Task: estimate the DFT (LDA) result for AlBN2 (P-6m2, #187).
Answer: mean atomic volume 12.9 Å³/atom